Task: estimate the HSE06 on r²SCAN geometries result for an In atom (bonded to 5 O; 3.48 Å from the defect) at an O vacancy holding one H (charge -1; as H on metal; the missing O was bonded to 3 In; nearest metals In at 1.8 Å, In at 2.1 Å, In at 2.7 Å, In at 3.5 Å and In at 3.6 Å) in amorphous In-Zn mixed oxide with a molar In-to-Zn ratio of 2:1 (remark: such values missed their lab check, which had only other elements; a learned potential made the glass; it may ionize in a larger cell; metals trap two of the electrons, and in HSE06 such forms are almost never as stable as charge +1).
Answer: quadrupole coupling C_Q of ¹¹⁵In 93 MHz

Q: What does PBEsol ΔSCF on HSE06 geometries give for an In atom (bonded to 4 O at 2.11 to 2.19 Å and 1 S at 2.57 Å; bonded to the added S; 0.8 Å into the amorphous Al2O3 from the interface) at an O vacancy with added S (charge +2; 1.6 Å into the amorphous InGaZnO4 from the interface) in a stack of all-amorphous Al2O3-on-InGaZnO4 stack (remark: atoms' shifts narrowly missed their lab check; one small model of the interface)?
A: The core-level In 3d binding-energy shift (relative to the same atom without the defect) is 0.46 eV, the initial-state part of the In 3d shift (relative to the same atom without the defect) is 0.66 eV and the final-state (screening) part of the In 3d shift (relative to the same atom without the defect) is -0.20 eV.